HSE run on wurtzite gallium nitride, Li at an interstitial site complexed with Mn at the Ga position finished: complex binding energy (isolated defects minus complex) for Fermi level at the valence band maximum = -0.70 eV, complex binding energy (isolated defects minus complex) for Fermi level in the middle of the gap = 0.64 eV, complex binding energy (isolated defects minus complex) for Fermi level at the conduction band minimum = 0.64 eV, complex binding energy (isolated defects minus complex) for neutral defects = 2.24 eV
HSE run on HZO [No. 7], missing Zr atom complexed with W at the Hf position, chemically ordered alloy (remark: some electrons of W_Hf–v_Zr(-7) may be the host's own; W_Hf–v_Zr(-7) may not be converged; some electrons of W_Hf(-3) may be the host's own; v_Zr can rearrange into a lower defect; a level of W_Hf–v_Zr may be missing) finished: complex binding energy (isolated defects minus complex) for (W_Hf-v_Zr)⁷⁻ from W_Hf³⁻ + v_Zr⁴⁻ = -1.19 eV
HSE run on silicon-I, Ni at an interstitial site complexed with a Ge substitutional (remark: Ge_Si–Ni_i(0) is lower with its parts further apart) finished: complex binding energy (isolated defects minus complex) for Fermi level in the middle of the gap = -0.10 eV, complex binding energy (isolated defects minus complex) for Fermi level at the conduction band minimum = -0.10 eV, complex binding energy (isolated defects minus complex) for neutral defects = -0.10 eV
HSE run on α-quartz GeO2 [P3121], Y on Ge's site next to a vacancy of O (remark: Y_Ge can rearrange into a lower defect) finished: complex binding energy (isolated defects minus complex) for Fermi level in the middle of the gap = 2.22 eV, complex binding energy (isolated defects minus complex) for neutral defects = 2.19 eV
HSE run on quartz (silica) [No. 154], Hf at the Si position complexed with C at the Si position (remark: C_Si–Hf_Si can rearrange into a lower defect) finished: complex binding energy (isolated defects minus complex) for Fermi level at the valence band maximum = 0.95 eV, complex binding energy (isolated defects minus complex) for Fermi level in the middle of the gap = 0.71 eV, complex binding energy (isolated defects minus complex) for neutral defects = 0.71 eV
HSE run on 4H-silicon carbide, missing Si atom complexed with Mg at the Si position (remark: Mg_Si–v_Si(-2) can rearrange into a lower defect; Mg_Si–v_Si can rearrange into a lower defect; v_Si can rearrange into a lower defect) finished: complex binding energy (isolated defects minus complex) for (Mg_Si-v_Si)²⁻ from Mg_Si²⁻ + v_Si⁰ = -0.18 eV
PBE0 run on β-gallium oxide, In at the Ga position complexed with Ca at the Ga position finished: complex binding energy (isolated defects minus complex) for (Ca_Ga-In_Ga)⁺ from Ca_Ga⁺ + In_Ga⁰ = 0.06 eV, complex binding energy (isolated defects minus complex) for (Ca_Ga-In_Ga)⁰ from Ca_Ga⁰ + In_Ga⁰ = 0.03 eV, complex binding energy (isolated defects minus complex) for (Ca_Ga-In_Ga)⁻ from Ca_Ga⁻ + In_Ga⁰ = 0.02 eV
r²SCAN run on cubic indium phosphide [No. 216], P on the In site complexed with P on the In site finished: complex binding energy (isolated defects minus complex) for (P_In-P_In)²⁺ from P_In⁺ + P_In⁺ = 0.91 eV, complex binding energy (isolated defects minus complex) for (P_In-P_In)⁰ from P_In⁰ + P_In⁰ = 0.86 eV
r²SCAN run on A-lanthanum oxide, O self-interstitial complexed with Ge at the La position finished: complex binding energy (isolated defects minus complex) for (Ge_La-Oᵢ)²⁺ from Ge_La⁺ + Oᵢ⁺ = 0.29 eV, complex binding energy (isolated defects minus complex) for (Ge_La-Oᵢ)⁺ from Ge_La⁺ + Oᵢ⁰ = 0.14 eV, complex binding energy (isolated defects minus complex) for (Ge_La-Oᵢ)⁻ from Ge_La⁺ + Oᵢ²⁻ = 1.15 eV
HSE run on sphalerite-type cadmium telluride, As at the Te position complexed with Ag at the Cd position (remark: the host may rearrange around As_Te(+1)) finished: complex binding energy (isolated defects minus complex) for (Ag_Cd-As_Te)²⁺ from Ag_Cd⁰ + As_Te⁺ + h⁺ = 0.89 eV
PBE0 run on monoclinic hafnium oxide [No. 14], Cu at an interstitial site complexed with S at the O position (remark: a level of S_O–Cu_i may be missing) finished: complex binding energy (isolated defects minus complex) for (S_O-Cuᵢ)⁴⁺ from S_O²⁺ + Cuᵢ²⁺ = -0.54 eV, complex binding energy (isolated defects minus complex) for (S_O-Cuᵢ)²⁺ from S_O⁰ + Cuᵢ²⁺ = 0.50 eV, complex binding energy (isolated defects minus complex) for (S_O-Cuᵢ)⁺ from S_O⁰ + Cuᵢ⁺ = 0.79 eV, complex binding energy (isolated defects minus complex) for (S_O-Cuᵢ)⁻ from S_O⁰ + Cuᵢ⁻ = 0.96 eV
PBE0 run on beta-silicon nitride [No. 176], Ti at the Si position complexed with P at the Si position finished: complex binding energy (isolated defects minus complex) for (P_Si-Ti_Si)⁺ from P_Si⁺ + Ti_Si⁰ = 0.18 eV, complex binding energy (isolated defects minus complex) for (P_Si-Ti_Si)⁰ from P_Si⁺ + Ti_Si⁻ = 0.94 eV, complex binding energy (isolated defects minus complex) for (P_Si-Ti_Si)²⁻ from P_Si⁻ + Ti_Si⁻ = 0.20 eV
HSE run on bixbyite In2O3 [Ia-3], Ti on In's site next to a vacancy of In finished: complex binding energy (isolated defects minus complex) for (Ti_In-v_In)²⁻ from Ti_In⁺ + v_In³⁻ = 1.55 eV
r²SCAN run on α-Al2O3 [R-3c], C on Al's site next to Ge on Al's site (remark: C_Al–Ge_Al(-2) has rearranged away from the named sites; the host may rearrange around C_Al–Ge_Al(-2)) finished: complex binding energy (isolated defects minus complex) for (C_Al-Ge_Al)²⁻ from C_Al⁻ + Ge_Al⁻ = 1.95 eV
HSE run on IGZO [No. 10], Zn on the Ga site complexed with Mg at the Zn position, chemically ordered alloy finished: complex binding energy (isolated defects minus complex) for Fermi level at the valence band maximum = -0.01 eV, complex binding energy (isolated defects minus complex) for Fermi level in the middle of the gap = 0.04 eV, complex binding energy (isolated defects minus complex) for Fermi level at the conduction band minimum = 0.04 eV, complex binding energy (isolated defects minus complex) for neutral defects = 0.04 eV
PBE0 run on wurtzite aluminum nitride [No. 186], Zn at the Al position complexed with C at the N position (remark: C_N–Zn_Al(+3) has rearranged away from the named sites) finished: complex binding energy (isolated defects minus complex) for (C_N-Zn_Al)³⁺ from C_N³⁺ + Zn_Al⁰ = 3.28 eV
PBE0 run on monoclinic zirconia [No. 14], C at the O position complexed with Al at the Zr position (remark: the host may rearrange around Al_Zr–C_O(+5); Al_Zr–C_O(+5) may not be converged; C_O(+6) may not be converged) finished: complex binding energy (isolated defects minus complex) for (Al_Zr-C_O)⁵⁺ from Al_Zr⁻ + C_O⁶⁺ = 2.76 eV
PBE0 run on hafnon (hafnium silicate), missing Si atom complexed with Ti at the Hf position (remark: the host may rearrange around Ti_Hf–v_Si(-5); Ti_Hf–v_Si(-5) may not be converged; Ti_Hf–v_Si can rearrange into a lower defect; v_Si(-4) may not be converged; v_Si can rearrange into a lower defect) finished: complex binding energy (isolated defects minus complex) for (Ti_Hf-v_Si)⁵⁻ from Ti_Hf⁻ + v_Si⁴⁻ = -0.89 eV
HSE run on germanium-I, N–vacancy pair finished: complex binding energy (isolated defects minus complex) for (N_Ge-v_Ge)⁰ from N_Ge⁺ + v_Ge⁻ = 1.71 eV, complex binding energy (isolated defects minus complex) for (N_Ge-v_Ge)⁻ from N_Ge⁰ + v_Ge⁻ = 1.86 eV, complex binding energy (isolated defects minus complex) for (N_Ge-v_Ge)²⁻ from N_Ge⁰ + v_Ge²⁻ = 1.77 eV, complex binding energy (isolated defects minus complex) for (N_Ge-v_Ge)³⁻ from N_Ge⁻ + v_Ge²⁻ = 1.53 eV
PBE0 run on ZrSiO4 [I41/amd], Y on Zr's site next to Y on Zr's site finished: complex binding energy (isolated defects minus complex) for (Y_Zr-Y_Zr)⁰ from Y_Zr⁰ + Y_Zr⁰ = 0.37 eV, complex binding energy (isolated defects minus complex) for (Y_Zr-Y_Zr)⁻ from Y_Zr⁻ + Y_Zr⁰ = 0.14 eV, complex binding energy (isolated defects minus complex) for (Y_Zr-Y_Zr)²⁻ from Y_Zr⁻ + Y_Zr⁻ = -0.33 eV
r²SCAN run on zinc-blende GaAs [F-43m], Si on Ga's site next to a vacancy of Ga (remark: v_Ga can rearrange into a lower defect) finished: complex binding energy (isolated defects minus complex) for (Si_Ga-v_Ga)⁰ from Si_Ga⁺ + v_Ga⁻ = 0.44 eV, complex binding energy (isolated defects minus complex) for (Si_Ga-v_Ga)⁻ from Si_Ga⁺ + v_Ga²⁻ = 0.69 eV, complex binding energy (isolated defects minus complex) for (Si_Ga-v_Ga)²⁻ from Si_Ga⁺ + v_Ga³⁻ = 0.88 eV